With DFT-PBEsol, we obtain for Mg at the Σ11 (113)[1-10] STGB in bcc Mo (one solute atom per 0.99 nm²) (remark: only its sign in r2SCAN was checked against measurements) a Δ(2γ_int) per solute atom in the Rice-Wang model, solute at its most stable site on either fracture surface (negative = embrittling) of -0.92 eV.
With RPBE, we obtain for In at the Σ13 (431)[-111] STGB in fcc Cu (one solute atom per 0.98 nm²) (remark: only its sign in r2SCAN was checked against measurements) a Δ(2γ_int) per solute atom in the Rice-Wang model, solute at its most stable site on either fracture surface (negative = embrittling) of -0.35 eV.